Computed values

According to r²SCAN, C2LiN4Y (space group Pbcn, #60) has a strongest infrared line of 2086 cm-1, a strongest infrared line's intensity of 7300 km/mol, a total infrared intensity of 10845 km/mol and a highest polar longitudinal frequency of 2251 cm-1.
According to r²SCAN, α-quartz-type boron arsenate (calculated at 600 K) has a lattice thermal conductivity of 5.2 W/(m K), an isotopically pure lattice thermal conductivity of 5.2 W/(m K), a lattice thermal conductivity in 100 nm grains of 3.7 W/(m K), a lattice thermal diffusivity of 1.5 mm²/s, an isochoric heat capacity of 3.37 MJ/(m³ K) and a heat capacity weighted anharmonic linewidth percent of frequency of 2.8.